According to ωB97M-V//r²SCAN+rVV10, SiMe3Cl adsorbed on amorphous Al2O3 with 7.2 OH per nm² (associative (non-dissociative) adsorption at 0.90 nm⁻²) (remark: not checked against measurements; one small patch, and a learned potential made the glass; the surface is metastable, as it has a lower form; at best metastable, as a reacted form is lower in r2SCAN+rVV10) has an adsorption energy E_ads (negative = exothermic) of -0.77 eV.
At the RPA+rSE@PBEsol//r²SCAN+rVV10 level, HF adsorbed on an amorphous HfO₂ surface carrying 6.7 F per nm² (associative (non-dissociative) adsorption at 0.84 nm⁻²) (remark: not checked against measurements; one small patch, and a learned potential made the glass; the surface is metastable, as it has a lower form; at best metastable, as a reacted form is lower in r2SCAN+rVV10; a bond of the surface opens) shows an adsorption energy E_ads (negative = exothermic) of -1.02 eV.
At the r²SCAN+rVV10 in VASP level, hexafluorobutadiene adsorbed on amorphous SiO2 with 4.1 OH per nm² (associative (non-dissociative) adsorption at 0.69 nm⁻²) (remark: this method missed its lab check; one small patch, and a learned potential made the glass; the surface is metastable, as it has a lower form) shows an adsorption energy E_ads (negative = exothermic) of -0.75 eV.
According to r²SCAN+rVV10, SiH2(NEt2)2 adsorbed on bare Si0.5Ge0.5(100), with buckled dimers (p(2×2)) (associative (non-dissociative) adsorption at 0.41 nm⁻²) (remark: this method missed its lab check; one random arrangement of the alloy) has an adsorption energy E_ads (negative = exothermic) of -1.82 eV.